Simulation summary

We ran r²SCAN+rVV10 on N2H4 on Ru(0001) precovered with 0.25 ML O in hcp sites, (2×2) cell (coverage 0.99 per nm², intact) and found that its d_min(N_ads-Ru_surf) is 2.18 Å, its smallest H-acceptor separation among adsorbate-donated N-H···O hydrogen bonds is 2.14 Å, its largest Δr(N–N) upon adsorption is 0.017 Å and its largest N-H bond length change upon adsorption is 0.009 Å.